Simulation summary

optB88-vdW//rev-vdW-DF2 gives the reaction RhCl(CO)* → RhCl* + CO* on Rh(111) precovered with 6.0 N per nm² (1.01 nm² cell) (remark: the same calculation in rev-vdW-DF2 missed its lab check on clean surfaces' barriers; the layer has a lower arrangement that the search missed; the barrier may be too high, as the path starts above the reactants' lowest state; the layer rearranges into a higher form than its reference, and a lower one may exist) an Ea from the adsorbed reactant of 0.80 eV, an Ea,rev (from separately adsorbed products) of 0.85 eV and a coverage-induced shift of the transition-state energy from its clean-surface value, both relative to the gas phase of 0.95 eV.

rev-vdW-DF2 on r²SCAN+rVV10 geometries gives K adatom on free-standing 1H-MoS2 monolayer with a MoS_3 vacancy cut from the upper face, one Mo removed with three of its S neighbours (remark: not checked against measurements) a top-to-bottom penetration barrier (Eb) from the as-landed adsorbed state of 3.40 eV and an out-of-plane diffusion barrier across the sheet from the bottom side, from the landing site of 3.41 eV.

transition-state theory on rev-vdW-DF2//r²SCAN+rVV10 gives bis(ethylcyclopentadienyl)ruthenium adsorbed on a full inhibitor layer of trimethoxy(propyl)silane (bound by Si(nPr)(OMe)3 → SiC5H13O2* + CH3O*; 1.7 per nm²), less one molecule per cell, on bare TiN(100) surface (1.78 nm² supercell) (remark: not checked against measurements; its electronic state is in doubt; with estimated vibrations) an Arrhenius parameter Ea of molecular desorption at 250 °C of 0.72 eV, a log10 k_des (k_des in s⁻¹) for desorption of the intact molecule at 150 °C of 9.7, a log10 k_des (k_des in s⁻¹) for desorption of the intact molecule at 250 °C of 11.3 and a log10 k_des (k_des in s⁻¹) for desorption of the intact molecule at 350 °C of 12.4.

r²SCAN+rVV10 predicts that the reaction BuNH2 → C4H10N* + H* (by N-H scission; BuNH2 = butylamine) on bare Mo(110) (1.12 nm² cell) (remark: not checked against measurements) has a ΔEr for forming the adsorbed products from the non-interacting reactants of -2.54 eV.

B2GP-PLYP-D3(BJ)//ωB97X-D3(BJ) predicts that the gas-phase dissociative electron attachment e⁻ + Rh(PH3) → Rh⁻ + PH3 (remark: not checked against measurements; an atom's spin-orbit lowering may be too small) has a thermochemical onset at 0 K of 1.04 eV.

ωB97M(2)//PBE0-D3(BJ) gives the gas-phase reaction P(NEt2)3 + NH3 → P(NH2)(NEt2)2 + HNEt2 (remark: not checked against measurements) a molar enthalpy of reaction, Δ_rH_m, at 298 K of 8.7 kJ mol⁻¹.

PBEsol + non-self-consistent spin-orbit coupling on rescaled r²SCAN geometries gives a freestanding 0.9 nm thick membrane with (110) surface orientation, made of tungsten (W) (space group No. 229) (4 atomic layers thick, [001] transport direction, T = 300 K) (remark: not checked against measurements) a Sharvin conductance per unit width with EF shifted by -0.2 eV of 14.9 G₀/nm, a Sharvin conductance per unit width with EF shifted by -0.1 eV of 15.2 G₀/nm, a Sharvin conductance per unit width with EF shifted by +0.1 eV of 16.0 G₀/nm and a Sharvin conductance per unit width with EF shifted by +0.2 eV of 15.9 G₀/nm.

ωB97M-V//ωB97X-D3(BJ) predicts that the Ni(C2H4)(CO)2⁻ + CO⁺ ion-pair channel of gas-phase Ni(C2H4)(CO)3 under electron impact (remark: not checked against measurements) has a thermochemical onset at 0 K of 14.60 eV.

ωB97M-V//ωB97X-D3(BJ) predicts that GaBrI → GaBr + I (gas phase) (remark: not checked against measurements) has a BDE at 0 K of 0.82 eV.

RPBE predicts that the Al-terminated θ-CuAl2(110) / MnP-type NiSi(010) junction (bottom layer named first, 4:3 surface-cell coincidence, residual strain ≤ 2.5%, close-packed rows at 13° to those of the preceding crystal) (remark: the same calculation in r2SCAN missed its lab check; an idealized interface) has a W_adh for CuAl2 (bottom)/NiSi (top) of 1.79 J m-2.

ωB97X-D3(BJ) predicts that gaseous AlBr2I (name: dibromoiodoaluminium) has a Hirshfeld charge on Al of 0.42 e, a Hirshfeld charge on each Br atom of -0.15 e and a Hirshfeld charge on I of -0.11 e.

ωB97X-D3(BJ) gives gaseous Se(vinyl)2⁺ (doublet, cation of: divinylselenium) an energy of zero-point vibrations of 2.325 eV.